DFT results

compound	symmetry	case	method	(+/-) thermodynamic transition level above the valence band edge [eV]	(+/-) thermodynamic transition level below the conduction band edge [eV]
Ca(SCN)2	C2/c, #15	chlorine atom occupying a sulfur lattice site (Cl_{S})	r2SCAN with HSE06 band edges	1.49	3.11